Computed values

r2SCAN+rVV10 predicts that polar orthorhombic Pca2₁ HfO2 with La on an Hf site paired with a vacant O site at the 180° domain wall on (010) (same sign of tetragonal distortion in both domains, no polar-layer offset, defect of charge +1 at fractional coordinates (0, 0, 0) and (-0.25, -0.25, 0.25) of the paraelectric parent, 3-coordinated oxygen site, wall area 53 Å² per defect) (remark: not checked against measurements; the defect's form is only metastable; uncorrected for its images' field, which can attract the wall) has a size of its energy difference between the two domains of 0.495 eV.